## a-Si:H (10% H, H₁₂Si₁₀₈ cell), reaction Si-H + NH3 → Si-NH2 + H2 of one molecule with one Si-H bond, at one 1.51 Å bond picked for a low product, with the attacked Si bonded to 1 H and 3 Si, and the leaving H to 1 Si, at the transition state
r2SCAN+rVV10 results
remark: a learned potential made the glass; the highest of 2 saddles
magnitude of the imaginary frequency with all other glass atoms fixed: 1244 cm⁻¹
d(Si–H) between the attacked and leaving atoms: 2.98 Å
d(Si–N) between the attacked atom and the N from the molecule: 1.82 Å
N(molecule)–H(transferred) distance: 1.27 Å
H···H separation (leaving atom to transferred atom): 1.10 Å

## silicon, Beᵢ defect, charge +1, spin 1/2, about D3d symmetry, nucleus: Si with 4 Si at 2.35 to 2.36 Å, 3.56 Å from the atom with the most spin, mean of 2 alike
HSE06 results
remark: the isotropic part lacks core polarization
smallest-magnitude principal value of the ²⁹Si hyperfine tensor: -47.5 MHz
middle principal silicon-29 HFC value by magnitude: -48.0 MHz
largest-magnitude principal component of A(²⁹Si): -48.0 MHz

## monoclinic hafnium oxide (P2₁/c, no. 14), Ag_Hf defect, charge -2, spin 1/2, about C1 symmetry, nucleus: O with 4 Hf at 2.10 to 2.27 Å, 4.47 Å from the atom with the most spin
r2SCAN on HSE06 geometries results
e²qQ/h for ¹⁷O: -0.66 MHz
atomic spin population (Voronoi partitioning): 0.016 electrons

## amorphous In-Ga-Zn oxide (In:Ga:Zn = 5:1:6), O atom (bonded to 3 In; 2.62 Å from the defect) at interstitial H (charge -1; as H on metal; nearest metals In at 1.8 Å, In at 1.9 Å, In at 2.8 Å, Ga at 3.1 Å and In at 3.5 Å)
LAK on r2SCAN geometries results
remark: such values missed their lab check; a learned potential made the glass; usually not the lowest form at this charge; includes a lasting rearrangement of the glass
¹⁷O quadrupole coupling C_Q (eQV_zz/h): 3.66 MHz

## Ru-doped Σ11(113)[11̄0] symmetric tilt grain boundary in bcc Mo, substituting for Mo, 3.04 solute atoms per nm²
LAK + Landauer transport results
remark: the same calculation in r2SCAN missed its lab check on pure metals' clean boundaries; may not be converged
solute-induced increase in specific grain boundary resistance: 0.135 fΩ m²
RA: 1.04 fΩ m²
⟨R⟩, average electron reflection probability: 55.1 %
Landauer conductance divided by cross-sectional area: 0.5276 ×10¹⁵ S/m²

## indium gallium oxide (amorphous, 1 In per 2 Ga), O atom (bonded to 3 In and 1 Ga; 2.27 Å from the defect) at an O vacancy holding one H (charge -1; as H on metal; the missing O was bonded to 3 In and 1 Ga; nearest metals Ga at 1.8 Å, In at 2.2 Å, In at 2.4 Å, In at 2.7 Å and Ga at 2.8 Å)
HSE06 on r2SCAN geometries results
remark: such values missed their lab check; a learned potential made the glass; metals trap two of the electrons, and in HSE06 such forms are almost never as stable as charge +1; includes a lasting rearrangement of the glass
¹⁷O quadrupole coupling C_Q (eQV_zz/h): 2.75 MHz

## rutile tin dioxide, Al_Sn–N_O pair, charge -1, spin 1/2, about C2v symmetry, nucleus: O with 3 Sn at 2.06 to 2.08 Å, 2.99 Å from the atom with the most spin, mean of 4 alike
r2SCAN on HSE06 geometries results
e²qQ/h for ¹⁷O: 6.24 MHz
atomic spin population (Voronoi partitioning): 0.011 electrons

## gaseous Te(OH)(OtBu)⁻, doublet, anion of: (tert-butoxo)(hydroxo)tellurium
ωB97X-D3(BJ) results
zero-point vibrational energy: 3.727 eV

## aluminum nitride, B_Al–Li_Al pair, charge 0, spin 1, about C1 symmetry, nucleus: Al with 4 N at 1.87 to 1.91 Å, 4.57 Å from the atom with the most spin
PBEsol on HSE06 geometries results
remark: the isotropic part lacks core polarization
²⁷Al Fermi contact coupling A_iso: -9.27 MHz
²⁷Al anisotropic hyperfine constant b (A∥ = a + 2b): 0.35 MHz

## reaction Ir(C2H4)2(acac)* → Ir(C2H4)(acac)* + C2H4* on Ir(111) precovered with 5.0 C2H5 per nm², 1.61 nm² cell, acac: acetylacetonate
rev-vdW-DF2 results
remark: this method missed its lab check on clean surfaces' barriers; any barrier to entering the layer is left out; DFT didn't follow the whole path
transition-state energy relative to the gas-phase reactant: 1.20 eV

## amorphous Al₂O₃/amorphous SiO₂ heterostructure, O atom (bonded to 3 Al at 1.77 to 1.86 Å; 2.4 Å from the defect's centre; 2.9 Å into the amorphous Al2O3 from the interface) at an O vacancy (charge -2; 5.2 Å into the amorphous Al2O3 from the interface) in a stack
PBEsol ΔSCF on HSE06 geometries results
remark: atoms' shifts narrowly missed their lab check; one small model of the interface
O 1s core-level shift with respect to the mean binding energy in the interior of a-Al₂O₃ without the defect: -0.25 eV
initial-state O 1s CLS vs. the mean line of the defect-free a-Al₂O₃ interior: -0.16 eV
ΔBE(O 1s), final-state component, w.r.t. avg. BE inside defect-free a-Al₂O₃: -0.09 eV

## gas-phase dissociation Cu(acac)(thf)⁺ → Cu(acac) + THF⁺, acac: acetylacetonato, thf: tetrahydrofuran
ωB97M-V//ωB97X-D3(BJ) results
remark: not checked against measurements
dissociation energy D_0: 3.74 eV

## aqueous-phase scission of the Si-C linkage by HF in the Si(OH)₃-CH₃ cluster representing a low-κ SiCOH dielectric, no further explicit waters, etchant at 1 mol/L, associative path
LC-ωPBE-D3(BJ)/SMD//B3LYP-D4 results
remark: this method missed its lab check; the change with temperature is unreliable
log10 of the Eyring rate constant per bond (s⁻¹) at 80 °C and 1 M etchant: -11.8

## gas-phase dissociative ionization e⁻ + ZrCl3(hmds) → ZrCl2(hmds) + Cl⁺ + 2 e⁻, hmds: bis(trimethylsilyl)amido
r2SCAN-D4//ωB97X-D3(BJ) results
remark: not checked against measurements
minimum energy thermochemically required for the reaction at 0 K: 18.03 eV

## bare diamond(100) with an (2×1) reconstruction of symmetric dimers, Al atom (in CH2AlCl; bonded to C and Cl, and to C of the surface) of reacted AlMe2Cl (split into CH2AlCl (on C), CH3 (on C) and H (on C)), coverage 0.99 per nm²
PBEsol ΔSCF on r2SCAN+rVV10 geometries results
remark: not checked against measurements; other products may be lower
chemical shift of the aluminum 2p3/2 binding energy relative to aluminum bound to 2 C and Cl in vapour-phase dimethylaluminium chloride: -0.72 eV

## outward migration of nitrogen at the Al/Ir-terminated (110) surface of IrAl, the most weakly bound atom of an adsorbed layer of 5.9 N atoms/nm² (3 per cell), with the others left on the surface, from its most stable site 2.15 to 4.3 Å deep to that up to 2.15 Å deep
rev-vdW-DF2 + harmonic transition-state theory results
remark: not checked against measurements; the layer reconstructs the surface, and other reconstructions may be lower; a whole plane shifted sideways, so it may depend on the slab's size
common logarithm of the first-order rate constant (s⁻¹) at 200 °C: 2.4
common logarithm of the first-order rate constant (s⁻¹) at 300 °C: 4.2
common logarithm of the first-order rate constant (s⁻¹) at 400 °C: 5.5